hybrid DFT (HSE06) predicts that the (100) face of monoclinic HfSe2S in P2_1/m (top layer Se, then Hf, from the bulk band edges) has an electron affinity of 4.59 eV.